DFT results

Task: estimate the r2SCAN meta-GGA result for Co on the Pt site (next to 4 Cu and 8 Pt) in tetragonal W-Pt-Cu compound WPt6Cu (space group #123) (1 in 24).
Answer: electronic DOS in a window of about ±0.4 eV centered on the Fermi energy 0.611 states/eV per atom, spin polarisation near the Fermi level -5.68 %, total spin magnetic moment of the cell 2.672 μ_B and largest local magnetic moment (spin contribution) 2.273 μ_B

Task: estimate the HSE06 hybrid DFT result for Hg substituting for Al in MoRuAl (space group I4mm) (1 in 9) (remark: doubtful: this method may have relaxed the cell to another structure than the given one).
Answer: electronic DOS in a window of about ±0.4 eV centered on the Fermi energy 0.378 states/eV per atom